DFT results

## the reaction AlCpI2* → AlCpI* + I* on Al-terminated NiAl(100)
RPBE//rev-vdW-DF2 results
remark: this method puts whole depositions too far uphill; an adsorbate's ring lies on the surface, and has nearly left its metal
reaction energy at infinite separation of the adsorbed species: -0.31 eV

## pristine aluminum (111) substrate, C atom (bonded to 3 F and C; one of 2 alike) of intact adsorbed hexafluoroacetylacetone (enol), coverage 0.91 per nm²
PBEsol ΔSCF on r²SCAN+rVV10 geometries results
remark: not checked against measurements
core-level C 1s binding-energy shift (relative to C bonded to 3 F and C in gaseous Hhfac, a mean over 2 such atoms, after adding the adsorbate-free surface's work function): -2.77 eV

## the reaction Ru(C2H5)Cp(CO)2* → Ru(C2H5)Cp(CO)* + CO* on Ru(0001) precovered with 7.5 NH per nm², 1.59 nm² cell
optB88-vdW//rev-vdW-DF2 results
remark: the same calculation in rev-vdW-DF2 missed its lab check on clean surfaces' barriers; the layer has a lower arrangement that the search missed
intrinsic activation energy of the surface step, from the adsorbed reactant: 0.21 eV
Ea,app (from the gas-phase reactant): -1.69 eV
transition-state destabilization relative to the clean surface, both energies referenced to the gas (positive = less stable): 0.90 eV

## α-quartz silicon dioxide [P3_221], O-site S next to Si-site As, in its lowest form at each charge
hybrid DFT (HSE06) results
remark: not checked against measurements
relaxation volume in charge state +1 with the Fermi level at the valence band maximum: 12.8 Å³
defect relaxation volume in charge state +1 at EF = E_CBM: 29.6 Å³
∂E^f/∂ε_biax, (001) plane, tensile ε > 0, q = +1, EF = VBM: -46 meV/%
rate of change of the formation energy with uniaxial-stress tensile strain along [100], q = +1, Fermi energy at the valence band edge, lowest value over orientations: -47 meV/%
max ∂E_form/∂ε for [100] uniaxial stress, tension positive, maximum taken over orientations, charge state q = +1, εF = VBM: 1 meV/%